Simulation summary

compound, symmetry, case, method, remark, "binding energy to the dislocation (positive if they attract, Fermi level 0.97 eV above the valence band) [eV]", "binding energy to the dislocation (positive if they attract, Fermi level 1.89 eV above the valence band) [eV]"
SiC, P63mc, "Sc on Si's site at the threading edge (a-type) dislocation, 4H polytype, Burgers vector 1/3⟨11-20⟩, line along [0001], glide plane (1-100), lowest core structure found, one defect per 10.1 Å of line", HSE06 on r2SCAN geometries, the same calculation in r2SCAN missed its lab check in Si; may not be converged with the cell's size; a better reconstructed core would probably bind less, 4.15, 4.11